Calculated properties

Zn3SbBr3 (Pm) / r2SCAN+rVV10 shifted to the HSE06 gap / refractive index in the long-wavelength limit 2.23 / electronic dielectric constant 4.99 / 589 nm refractive index 2.40 / double refraction at long wavelengths 0.068 / double refraction for 589 nm light 0.081 / absorption threshold for vertical transitions at α = 1 μm⁻¹ 2.67 eV
Cm2(CN2)NCl (Cmmm, #65) / r2SCAN shifted to the HSE06 gap / refractive index in the long-wavelength limit 2.29 / electronic dielectric constant 5.24 / 589 nm refractive index 2.39 / double refraction at long wavelengths 0.121 / double refraction for 589 nm light 0.123 / absorption threshold for vertical transitions at α = 1 μm⁻¹ 3.32 eV
Sc2Te3 (R-3, #148) / r2SCAN+rVV10 shifted to the HSE06 gap / refractive index in the long-wavelength limit 3.32 / electronic dielectric constant 11.0 / 589 nm refractive index 3.92 / double refraction at long wavelengths 0.005 / double refraction for 589 nm light 1.031 / absorption threshold for vertical transitions at α = 1 μm⁻¹ 1.13 eV
BaHo4Si5O17 (P21/m, #11) / r2SCAN shifted to the HSE06 gap / refractive index in the long-wavelength limit 1.71 / electronic dielectric constant 2.93 / 589 nm refractive index 1.73 / double refraction at long wavelengths 0.026 / double refraction for 589 nm light 0.027 / Abbe number (νd) 66
Ruddlesden-Popper Sr3Cr2O7 / r2SCAN+U shifted to the HSE06 gap / refractive index in the long-wavelength limit 2.35 / electronic dielectric constant 5.53 / 589 nm refractive index 2.67 / double refraction at long wavelengths 0.420 / double refraction for 589 nm light 0.899 / absorption threshold for vertical transitions at α = 1 μm⁻¹ 2.54 eV
Ca2ScVO6 (P21/c, #14) / r2SCAN shifted to the HSE06 gap / refractive index in the long-wavelength limit 2.32 / electronic dielectric constant 5.39 / 589 nm refractive index 2.48 / double refraction at long wavelengths 0.019 / double refraction for 589 nm light 0.029 / Abbe number (νd) 9.4
KAcPo2 (R-3m, #166) / r2SCAN+rVV10 shifted to the HSE06 gap / refractive index in the long-wavelength limit 2.53 / electronic dielectric constant 6.39 / 589 nm refractive index 2.88 / double refraction at long wavelengths 0.145 / double refraction for 589 nm light 0.274 / absorption threshold for vertical transitions at α = 1 μm⁻¹ 2.59 eV
MgInAlO4 (P4122, #91) / r2SCAN shifted to the HSE06 gap / refractive index in the long-wavelength limit 1.82 / electronic dielectric constant 3.30 / 589 nm refractive index 1.85 / double refraction at long wavelengths 0.002 / double refraction for 589 nm light 0.001 / Abbe number (νd) 34
MgCdPtO4 (Imma) / r2SCAN shifted to the HSE06 gap / refractive index in the long-wavelength limit 2.17 / electronic dielectric constant 4.73 / 589 nm refractive index 2.26 / double refraction at long wavelengths 0.200 / double refraction for 589 nm light 0.220 / absorption threshold for vertical transitions at α = 1 μm⁻¹ 3.38 eV
SrCaVF6 (P-31c, #163) / r2SCAN+U shifted to the HSE06 gap / refractive index in the long-wavelength limit 1.45 / electronic dielectric constant 2.11 / 589 nm refractive index 1.46 / double refraction at long wavelengths 0.021 / double refraction for 589 nm light 0.022 / Abbe number (νd) 78
YInGa2Cl6 (R3, #146) / r2SCAN+rVV10 shifted to the HSE06 gap / refractive index in the long-wavelength limit 2.03 / electronic dielectric constant 4.11 / 589 nm refractive index 2.11 / double refraction at long wavelengths 0.014 / double refraction for 589 nm light 0.035 / Abbe number (νd) 16
CuIn5S8 (C2, #5) / r2SCAN shifted to the HSE06 gap / refractive index in the long-wavelength limit 2.45 / electronic dielectric constant 5.99 / 589 nm refractive index 2.60 / double refraction at long wavelengths 0.035 / double refraction for 589 nm light 0.035 / absorption threshold for vertical transitions at α = 1 μm⁻¹ 1.53 eV
Rb2KMnF6 (I4/m) / r2SCAN+U shifted to the HSE06 gap / refractive index in the long-wavelength limit 1.46 / electronic dielectric constant 2.12 / 589 nm refractive index 1.47 / double refraction at long wavelengths 0.043 / double refraction for 589 nm light 0.046 / Abbe number (νd) 73
Ra2SbI (R-3m) / r2SCAN+rVV10 shifted to the HSE06 gap / refractive index in the long-wavelength limit 2.45 / electronic dielectric constant 5.99 / 589 nm refractive index 2.87 / double refraction at long wavelengths 0.039 / double refraction for 589 nm light 0.148 / absorption threshold for vertical transitions at α = 1 μm⁻¹ 1.69 eV
C6H10CoN2O8 (C2/c, #15) / r2SCAN+U+rVV10 shifted to the HSE06 gap / refractive index in the long-wavelength limit 1.70 / electronic dielectric constant 2.89 / 589 nm refractive index 1.74 / double refraction at long wavelengths 0.300 / double refraction for 589 nm light 0.339 / Abbe number (νd) 21
Ca3GeO4Cl2 (Pnma, #62) / r2SCAN shifted to the HSE06 gap / refractive index in the long-wavelength limit 1.74 / electronic dielectric constant 3.02 / 589 nm refractive index 1.76 / double refraction at long wavelengths 0.010 / double refraction for 589 nm light 0.011 / Abbe number (νd) 48
needle-like SrHfSe3 (Pnma) / r2SCAN+rVV10 shifted to the HSE06 gap / refractive index in the long-wavelength limit 2.92 / electronic dielectric constant 8.52 / 589 nm refractive index 3.75 / double refraction at long wavelengths 0.077 / double refraction for 589 nm light 0.155 / absorption threshold for vertical transitions at α = 1 μm⁻¹ 1.84 eV
Ba3Al2N4 (Pnna) / r2SCAN shifted to the HSE06 gap / refractive index in the long-wavelength limit 2.37 / electronic dielectric constant 5.62 / 589 nm refractive index 2.51 / double refraction at long wavelengths 0.046 / double refraction for 589 nm light 0.059 / absorption threshold for vertical transitions at α = 1 μm⁻¹ 3.01 eV
Na3LiSn2O6 (C2/m, #12) / r2SCAN shifted to the HSE06 gap / refractive index in the long-wavelength limit 1.77 / electronic dielectric constant 3.15 / 589 nm refractive index 1.80 / double refraction at long wavelengths 0.041 / double refraction for 589 nm light 0.044 / Abbe number (νd) 38
Li3Mg5PbBi3 (R3m, #160) / r2SCAN+rVV10 shifted to the HSE06 gap / refractive index in the long-wavelength limit 3.49 / electronic dielectric constant 12.2 / 589 nm refractive index 4.42 / double refraction at long wavelengths 0.078 / double refraction for 589 nm light 0.029 / absorption threshold for vertical transitions at α = 1 μm⁻¹ 1.02 eV
CsAtBr4 (C2/c) / r2SCAN+rVV10 shifted to the HSE06 gap / refractive index in the long-wavelength limit 2.18 / electronic dielectric constant 4.76 / 589 nm refractive index 2.36 / double refraction at long wavelengths 0.367 / double refraction for 589 nm light 0.468 / Abbe number (νd) 8.1
SrMn2S4 (Fdd2) / r2SCAN shifted to the HSE06 gap / refractive index in the long-wavelength limit 2.77 / electronic dielectric constant 7.68 / 589 nm refractive index 3.00 / double refraction at long wavelengths 0.598 / double refraction for 589 nm light 1.402 / absorption threshold for vertical transitions at α = 1 μm⁻¹ 1.40 eV
RbMn(CN)3 (P21/c, #14) / r2SCAN shifted to the HSE06 gap / refractive index in the long-wavelength limit 1.89 / electronic dielectric constant 3.56 / 589 nm refractive index 2.18 / double refraction at long wavelengths 0.057 / double refraction for 589 nm light 0.185 / absorption threshold for vertical transitions at α = 1 μm⁻¹ 2.24 eV
Ba2PbB2S6 (C2/m) / r2SCAN+rVV10 shifted to the HSE06 gap / refractive index in the long-wavelength limit 2.37 / electronic dielectric constant 5.62 / 589 nm refractive index 2.53 / double refraction at long wavelengths 0.231 / double refraction for 589 nm light 0.320 / absorption threshold for vertical transitions at α = 1 μm⁻¹ 3.00 eV